DFT results

## bare Mo(110) surface, surface Mo atom (bonded to 10 Mo, and to Cl of the adsorbate; level with the adsorbate-free surface's top heavy atom; one of 6 alike) beside reacted PCl3 (split into P (on Mo) and 3 × Cl (on Mo)), coverage 0.89 per nm²
r2SCAN+rVV10 results
remark: other products may be lower
shortest Mo–Mo bond: 2.56 angstrom
length of the longest molybdenum–molybdenum bond: 3.20 angstrom
Mo(surface)-Cl(adsorbate) bond distance: 2.48 angstrom